Calculated properties

MgO3Zn2 (No. 164), +4.5% biaxial strain in the (0001) plane by GGA-PBEsol → strain along the (0001) plane normal -3.161 %
silver(I) orthoborate (No. 167), +0.75% biaxial strain in the (0001) plane by GGA-PBE → strain along the (0001) plane normal -1.773 %
1T-chromium disulfide, -0.8% biaxial strain in the (0001) plane by rev-vdW-DF2 → strain along the (0001) plane normal 0.764 %
InGaBi2 (R3m), -0.8% biaxial strain in the (0001) plane by LDA → strain along the (0001) plane normal 0.584 %
In2GaAlO6 (R3), -1.6% biaxial strain in the (0001) plane by GGA-PBE → strain along the (0001) plane normal 1.352 %
MgZn3O4 (P3m1), +0.5% biaxial strain in the (0001) plane by r²SCAN → strain along the (0001) plane normal -0.509 %
Ga2LaRh3 (No. 191), -2% biaxial strain in the (0001) plane by GGA-PBEsol → strain along the (0001) plane normal 1.688 %
As3GaIn2 (No. 186), -0.5% biaxial strain in the (0001) plane by GGA-PBE → strain along the (0001) plane normal 0.228 %
2H-carborundum, +0.75% biaxial strain in the (0001) plane by r²SCAN → strain along the (0001) plane normal -0.126 %
Ni2Ti2N3F3 (R3), -1% biaxial strain in the (0001) plane by GGA-PBE → strain along the (0001) plane normal 0.835 %
barium hexafluorostannate (No. 148), +0.75% biaxial strain in the (0001) plane by r²SCAN → strain along the (0001) plane normal -0.200 %
PbSi2C2Sn (P3m1), -0.75% biaxial strain in the (0001) plane by rev-vdW-DF2 → strain along the (0001) plane normal 0.105 %